Simulation summary

Experimentally, Li3Sb (P63/mmc) has a band gap of 1.0 eV (hexagonal, n-type). Calculations on hexagonal lithium antimonide with B3LYP yield a theoretical energy gap of 1.68 eV.

In the lab, bulk AgCd (Pm-3m) shows a band gap of 0 eV (metallic, no gap). With LDA, we obtain for the (110) face of CsCl-type AgCd (film thickness 9.4 Å) a theoretical energy gap of 0.00 eV.

When bulk CuGaSe2 (I-42d) is measured, the band gap is 1.68 eV (bulk). Calculations on the (110) face of chalcopyrite copper gallium diselenide (film thickness 4.0 Å) with PBE+U yield a theoretical energy gap of 2.13 eV.

Experiment gives bulk Nb5Sb4 (I4/m) a band gap of 0 eV (a metal, no gap). Calculations on the (001) face of Nb5Sb4 [I4/m] (film thickness 5.4 Å) with PBEsol yield a theoretical energy gap of 0.00 eV.

Calculations on a nanosheet of vanadium disulfide (VS2) [P-3m1] (number of layers: 4) with PBE yield a theoretical energy gap of 0.00 eV.

Calculations on the (010) face of PdAuSn8 [C222] (film thickness 17.4 Å) with PBEsol yield a theoretical energy gap of 0.00 eV.

In the lab, HfTiO4 (orthorhombic, Pbcn) shows an optical gap of 3.42 eV (film, annealed, indirect allowed transition, XPS Hf:Ti 0.38:0.62, optical absorption). With HSE03, we obtain for HfTiO4 [I-4m2] a theoretical energy gap of 3.42 eV.

Calculations on a nanosheet of SnCrTe3 with PBE+U yield a theoretical energy gap of 0.35 eV.

In the lab, bulk InP (F-43m) shows a band gap of 1.3 eV (300 K). With HSE06@PBE, we obtain for the (110) face of zinc blende indium phosphide (film thickness 4.2 Å) a theoretical energy gap of 2.46 eV.

Calculations on the (100) face of Si5CGe4 [Imm2] (film thickness 3.7 Å) with r2SCAN yield a theoretical energy gap of 0.84 eV.

Calculations on CeHfO4 [P4/mmm] with r2SCAN yield a theoretical energy gap of 2.13 eV.

Calculations on Ga2AlAsN2 [Pm] with revPBE+D3(BJ) (remark: doubtful: the cells may differ in a second way, such as a distortion that only some of them made, so their differences needn't come from the stated change) yield a theoretical energy gap of 0.00 eV.